Calculated properties

Heusler YPd2Pb (Fm-3m), r2SCAN structure by HSE06 + Boltzmann transport with a constant mean free path (remark: not checked against measurements; the lattice has imaginary phonons at 295 K in one or more functionals) → three-axis average of the transverse orbital MR at a field-mean free path product of 100 T nm 1.7 %, three-axis average of the transverse orbital MR at a field-mean free path product of 1000 T nm 42 %, longitudinal orbital MR (three-axis average, field × mean free path = 100 T nm) 1.3 %, longitudinal orbital MR (three-axis average, field × mean free path = 1000 T nm) 29 %
Chevrel-phase Mo3Te4, DFT-r2SCAN optimised crystal structure by HSE06 + Boltzmann transport with a constant mean free path (remark: not checked against measurements; its Fermi surface is small, so slight doping could change this greatly; this method found a gap on its coarse mesh, which may be false) → three-axis average of the transverse orbital MR at a field-mean free path product of 100 T nm 8.9 %, three-axis average of the transverse orbital MR at a field-mean free path product of 1000 T nm 180 %, longitudinal orbital MR (three-axis average, field × mean free path = 100 T nm) 4.9 %, longitudinal orbital MR (three-axis average, field × mean free path = 1000 T nm) 73 %
tetragonal lanthanum platinum borocarbide (LaPt2B2C) (I4/mmm, No. 139), DFT-r2SCAN optimised crystal structure by r²SCAN + Boltzmann transport with a constant mean free path (remark: not checked against measurements) → three-axis average of the transverse orbital MR at a field-mean free path product of 100 T nm 1.7 %, three-axis average of the transverse orbital MR at a field-mean free path product of 1000 T nm 32 %, longitudinal orbital MR (three-axis average, field × mean free path = 100 T nm) 0.70 %, longitudinal orbital MR (three-axis average, field × mean free path = 1000 T nm) 20 %
SnMo6Se8 Chevrel phase, DFT-r2SCAN optimised crystal structure by PBEsol + Boltzmann transport with a constant mean free path (remark: not checked against measurements) → three-axis average of the transverse orbital MR at a field-mean free path product of 100 T nm 2.5 %, three-axis average of the transverse orbital MR at a field-mean free path product of 1000 T nm 73 %, longitudinal orbital MR (three-axis average, field × mean free path = 100 T nm) 1.2 %, longitudinal orbital MR (three-axis average, field × mean free path = 1000 T nm) 20 %
hexagonal BaAu5 (P6/mmm, No. 191), DFT-r2SCAN optimised crystal structure by r²SCAN + SOC + Boltzmann transport with a constant mean free path (remark: not checked against measurements) → three-axis average of the transverse orbital MR at a field-mean free path product of 100 T nm 3.0 %, three-axis average of the transverse orbital MR at a field-mean free path product of 1000 T nm 73 %, longitudinal orbital MR (three-axis average, field × mean free path = 100 T nm) 1.5 %, longitudinal orbital MR (three-axis average, field × mean free path = 1000 T nm) 29 %
orthorhombic TaNiB2 (Pnma, No. 62), DFT-r2SCAN optimised structure, b_0 < a_0 < c_0 by HSE06 + Boltzmann transport with a constant mean free path (remark: not checked against measurements) → three-axis average of the transverse orbital MR at a field-mean free path product of 100 T nm 1.8 %, three-axis average of the transverse orbital MR at a field-mean free path product of 1000 T nm 37 %, longitudinal orbital MR (three-axis average, field × mean free path = 100 T nm) 0.71 %, longitudinal orbital MR (three-axis average, field × mean free path = 1000 T nm) 15 %
cubic YCd3 (Fm-3m, No. 225), DFT-r2SCAN optimised crystal structure by PBEsol + Boltzmann transport with a constant mean free path (remark: not checked against measurements) → three-axis average of the transverse orbital MR at a field-mean free path product of 100 T nm 0.37 %, three-axis average of the transverse orbital MR at a field-mean free path product of 1000 T nm 12 %, longitudinal orbital MR (three-axis average, field × mean free path = 100 T nm) 0.38 %, longitudinal orbital MR (three-axis average, field × mean free path = 1000 T nm) 12 %
AlB2-type yttrium diboride (P6/mmm, No. 191), DFT-r2SCAN optimised crystal structure by LAK + Boltzmann transport with a constant mean free path (remark: not checked against measurements) → three-axis average of the transverse orbital MR at a field-mean free path product of 100 T nm 0.32 %, three-axis average of the transverse orbital MR at a field-mean free path product of 1000 T nm 18 %, longitudinal orbital MR (three-axis average, field × mean free path = 100 T nm) 0.094 %, longitudinal orbital MR (three-axis average, field × mean free path = 1000 T nm) 6.3 %
cubic palladium monohydride (PdH) (Fm-3m, No. 225), DFT-r2SCAN optimised crystal structure by PBEsol + Boltzmann transport with a constant mean free path (remark: not checked against measurements; the lattice has imaginary phonons at 295 K in one or more functionals) → three-axis average of the transverse orbital MR at a field-mean free path product of 100 T nm 0.041 %, three-axis average of the transverse orbital MR at a field-mean free path product of 1000 T nm 3.1 %, longitudinal orbital MR (three-axis average, field × mean free path = 100 T nm) 0.095 %, longitudinal orbital MR (three-axis average, field × mean free path = 1000 T nm) 8.4 %
cubic LuPb3 (Pm-3m, No. 221), DFT-r2SCAN optimised crystal structure by LAK + Boltzmann transport with a constant mean free path (remark: not checked against measurements) → three-axis average of the transverse orbital MR at a field-mean free path product of 100 T nm 2.8 %, three-axis average of the transverse orbital MR at a field-mean free path product of 1000 T nm 54 %, longitudinal orbital MR (three-axis average, field × mean free path = 100 T nm) 2.1 %, longitudinal orbital MR (three-axis average, field × mean free path = 1000 T nm) 30 %
hexagonal LaRu3B2 (P6/mmm, No. 191), DFT-r2SCAN optimised crystal structure by HSE06 + Boltzmann transport with a constant mean free path (remark: not checked against measurements) → three-axis average of the transverse orbital MR at a field-mean free path product of 100 T nm 1.1 %, three-axis average of the transverse orbital MR at a field-mean free path product of 1000 T nm 32 %, longitudinal orbital MR (three-axis average, field × mean free path = 100 T nm) 0.44 %, longitudinal orbital MR (three-axis average, field × mean free path = 1000 T nm) 11 %
orthorhombic CaAuIn (Pnma, No. 62), DFT-r2SCAN optimised structure, b_0 < a_0 < c_0 by r²SCAN + SOC + Boltzmann transport with a constant mean free path (remark: not checked against measurements) → three-axis average of the transverse orbital MR at a field-mean free path product of 100 T nm 2.5 %, three-axis average of the transverse orbital MR at a field-mean free path product of 1000 T nm 51 %, longitudinal orbital MR (three-axis average, field × mean free path = 100 T nm) 0.69 %, longitudinal orbital MR (three-axis average, field × mean free path = 1000 T nm) 15 %
trigonal La2PI2 (P-3m1, No. 164), DFT-r2SCAN optimised crystal structure by HSE06 + Boltzmann transport with a constant mean free path (remark: not checked against measurements; without dispersion, so weakly bound layers or chains may lie too far apart) → three-axis average of the transverse orbital MR at a field-mean free path product of 100 T nm 0.51 %, three-axis average of the transverse orbital MR at a field-mean free path product of 1000 T nm 34 %, longitudinal orbital MR (three-axis average, field × mean free path = 100 T nm) 0.20 %, longitudinal orbital MR (three-axis average, field × mean free path = 1000 T nm) 14 %
orthorhombic LuNiGa2 (Cmcm, No. 63), after r2SCAN structural relaxation, unit cell with a < c < b by HSE06 + Boltzmann transport with a constant mean free path (remark: not checked against measurements) → three-axis average of the transverse orbital MR at a field-mean free path product of 100 T nm 1.5 %, three-axis average of the transverse orbital MR at a field-mean free path product of 1000 T nm 29 %, longitudinal orbital MR (three-axis average, field × mean free path = 100 T nm) 0.40 %, longitudinal orbital MR (three-axis average, field × mean free path = 1000 T nm) 9.2 %
monoclinic Ba2Mg3Si4 (C2/m, No. 12), DFT-r2SCAN optimised structure, b_0 < a_0 < c_0 by LAK + Boltzmann transport with a constant mean free path (remark: not checked against measurements) → three-axis average of the transverse orbital MR at a field-mean free path product of 100 T nm 7.8 %, three-axis average of the transverse orbital MR at a field-mean free path product of 1000 T nm 220 %, longitudinal orbital MR (three-axis average, field × mean free path = 100 T nm) 3.4 %, longitudinal orbital MR (three-axis average, field × mean free path = 1000 T nm) 45 %
orthorhombic scandium digermanide (ScGe2) (Cmcm, No. 63), structure optimized with r2SCAN, axes chosen so that b > a > c by PBEsol + Boltzmann transport with a constant mean free path (remark: not checked against measurements) → three-axis average of the transverse orbital MR at a field-mean free path product of 100 T nm 1.7 %, three-axis average of the transverse orbital MR at a field-mean free path product of 1000 T nm 39 %, longitudinal orbital MR (three-axis average, field × mean free path = 100 T nm) 0.84 %, longitudinal orbital MR (three-axis average, field × mean free path = 1000 T nm) 18 %
D024 HfPt3 (P63/mmc), r2SCAN structure by HSE06 + Boltzmann transport with a constant mean free path (remark: not checked against measurements) → three-axis average of the transverse orbital MR at a field-mean free path product of 100 T nm 1.4 %, three-axis average of the transverse orbital MR at a field-mean free path product of 1000 T nm 71 %, longitudinal orbital MR (three-axis average, field × mean free path = 100 T nm) 0.24 %, longitudinal orbital MR (three-axis average, field × mean free path = 1000 T nm) 4.9 %
tetragonal CoPdP (P4/nmm, No. 129), DFT-r2SCAN optimised crystal structure by PBEsol + Boltzmann transport with a constant mean free path (remark: not checked against measurements) → three-axis average of the transverse orbital MR at a field-mean free path product of 100 T nm 2.5 %, three-axis average of the transverse orbital MR at a field-mean free path product of 1000 T nm 75 %, longitudinal orbital MR (three-axis average, field × mean free path = 100 T nm) 2.0 %, longitudinal orbital MR (three-axis average, field × mean free path = 1000 T nm) 48 %
Rh5Ga2As (Pbam), r2SCAN structure, axes c < a < b by HSE06 + Boltzmann transport with a constant mean free path (remark: not checked against measurements) → three-axis average of the transverse orbital MR at a field-mean free path product of 100 T nm 2.0 %, three-axis average of the transverse orbital MR at a field-mean free path product of 1000 T nm 50 %, longitudinal orbital MR (three-axis average, field × mean free path = 100 T nm) 1.1 %, longitudinal orbital MR (three-axis average, field × mean free path = 1000 T nm) 24 %
Ti2AlC MAX phase (P63/mmc, No. 194), DFT-r2SCAN optimised crystal structure by r²SCAN + Boltzmann transport with a constant mean free path (remark: not checked against measurements) → three-axis average of the transverse orbital MR at a field-mean free path product of 100 T nm 1.1 %, three-axis average of the transverse orbital MR at a field-mean free path product of 1000 T nm 33 %, longitudinal orbital MR (three-axis average, field × mean free path = 100 T nm) 0.36 %, longitudinal orbital MR (three-axis average, field × mean free path = 1000 T nm) 6.0 %
α-Ta5Si3 (I4/mcm), r2SCAN structure by r²SCAN + SOC + Boltzmann transport with a constant mean free path (remark: not checked against measurements) → three-axis average of the transverse orbital MR at a field-mean free path product of 100 T nm 2.8 %, three-axis average of the transverse orbital MR at a field-mean free path product of 1000 T nm 65 %, longitudinal orbital MR (three-axis average, field × mean free path = 100 T nm) 1.4 %, longitudinal orbital MR (three-axis average, field × mean free path = 1000 T nm) 24 %
cubic Sc3SnB (Pm-3m, No. 221), DFT-r2SCAN optimised crystal structure by r²SCAN + SOC + Boltzmann transport with a constant mean free path (remark: not checked against measurements) → three-axis average of the transverse orbital MR at a field-mean free path product of 100 T nm 7.6 %, three-axis average of the transverse orbital MR at a field-mean free path product of 1000 T nm 160 %, longitudinal orbital MR (three-axis average, field × mean free path = 100 T nm) 4.3 %, longitudinal orbital MR (three-axis average, field × mean free path = 1000 T nm) 44 %
TiAl3-type HfGa3, DFT-r2SCAN optimised crystal structure by r²SCAN + Boltzmann transport with a constant mean free path (remark: not checked against measurements) → three-axis average of the transverse orbital MR at a field-mean free path product of 100 T nm 0.62 %, three-axis average of the transverse orbital MR at a field-mean free path product of 1000 T nm 25 %, longitudinal orbital MR (three-axis average, field × mean free path = 100 T nm) 0.29 %, longitudinal orbital MR (three-axis average, field × mean free path = 1000 T nm) 9.9 %
LuPd2Si (Pnma), r2SCAN structure, axes c < b < a by HSE06 + Boltzmann transport with a constant mean free path (remark: not checked against measurements) → three-axis average of the transverse orbital MR at a field-mean free path product of 100 T nm 2.5 %, three-axis average of the transverse orbital MR at a field-mean free path product of 1000 T nm 68 %, longitudinal orbital MR (three-axis average, field × mean free path = 100 T nm) 1.3 %, longitudinal orbital MR (three-axis average, field × mean free path = 1000 T nm) 22 %
orthorhombic CaPdIn4 (Cmcm, No. 63), after r2SCAN structural relaxation, unit cell with a < c < b by HSE06 + Boltzmann transport with a constant mean free path (remark: not checked against measurements) → three-axis average of the transverse orbital MR at a field-mean free path product of 100 T nm 3.3 %, three-axis average of the transverse orbital MR at a field-mean free path product of 1000 T nm 69 %, longitudinal orbital MR (three-axis average, field × mean free path = 100 T nm) 1.3 %, longitudinal orbital MR (three-axis average, field × mean free path = 1000 T nm) 19 %
orthorhombic LaNiSn2 (Cmcm, No. 63), after r2SCAN structural relaxation, unit cell with a < c < b by HSE06 + Boltzmann transport with a constant mean free path (remark: not checked against measurements) → three-axis average of the transverse orbital MR at a field-mean free path product of 100 T nm 2.1 %, three-axis average of the transverse orbital MR at a field-mean free path product of 1000 T nm 45 %, longitudinal orbital MR (three-axis average, field × mean free path = 100 T nm) 0.88 %, longitudinal orbital MR (three-axis average, field × mean free path = 1000 T nm) 17 %
VIr3 (Pm-3m), r2SCAN structure by r²SCAN + SOC + Boltzmann transport with a constant mean free path (remark: not checked against measurements) → three-axis average of the transverse orbital MR at a field-mean free path product of 100 T nm 0.61 %, three-axis average of the transverse orbital MR at a field-mean free path product of 1000 T nm 27 %, longitudinal orbital MR (three-axis average, field × mean free path = 100 T nm) 0.11 %, longitudinal orbital MR (three-axis average, field × mean free path = 1000 T nm) 2.7 %
Re2N (P63/mmc), r2SCAN structure by PBEsol + Boltzmann transport with a constant mean free path (remark: not checked against measurements) → three-axis average of the transverse orbital MR at a field-mean free path product of 100 T nm 1.2 %, three-axis average of the transverse orbital MR at a field-mean free path product of 1000 T nm 27 %, longitudinal orbital MR (three-axis average, field × mean free path = 100 T nm) 0.27 %, longitudinal orbital MR (three-axis average, field × mean free path = 1000 T nm) 3.8 %
cubic BaHg (Pm-3m, No. 221), DFT-r2SCAN optimised crystal structure by LAK + Boltzmann transport with a constant mean free path (remark: not checked against measurements) → three-axis average of the transverse orbital MR at a field-mean free path product of 100 T nm 0.36 %, three-axis average of the transverse orbital MR at a field-mean free path product of 1000 T nm 23 %, longitudinal orbital MR (three-axis average, field × mean free path = 100 T nm) 0.055 %, longitudinal orbital MR (three-axis average, field × mean free path = 1000 T nm) 2.0 %
LiAu3 (Pm-3m), r2SCAN structure by r²SCAN + SOC + Boltzmann transport with a constant mean free path (remark: not checked against measurements) → three-axis average of the transverse orbital MR at a field-mean free path product of 100 T nm 2.5 %, three-axis average of the transverse orbital MR at a field-mean free path product of 1000 T nm 54 %, longitudinal orbital MR (three-axis average, field × mean free path = 100 T nm) 0.50 %, longitudinal orbital MR (three-axis average, field × mean free path = 1000 T nm) 12 %
hexagonal LaPd2In (P63/mmc, No. 194), DFT-r2SCAN optimised crystal structure by PBEsol + Boltzmann transport with a constant mean free path (remark: not checked against measurements) → three-axis average of the transverse orbital MR at a field-mean free path product of 100 T nm 2.5 %, three-axis average of the transverse orbital MR at a field-mean free path product of 1000 T nm 43 %, longitudinal orbital MR (three-axis average, field × mean free path = 100 T nm) 1.6 %, longitudinal orbital MR (three-axis average, field × mean free path = 1000 T nm) 19 %
B19 MoIr, DFT-r2SCAN optimised structure, b_0 < a_0 < c_0 by r²SCAN + SOC + Boltzmann transport with a constant mean free path (remark: not checked against measurements) → three-axis average of the transverse orbital MR at a field-mean free path product of 100 T nm 1.1 %, three-axis average of the transverse orbital MR at a field-mean free path product of 1000 T nm 24 %, longitudinal orbital MR (three-axis average, field × mean free path = 100 T nm) 0.16 %, longitudinal orbital MR (three-axis average, field × mean free path = 1000 T nm) 3.9 %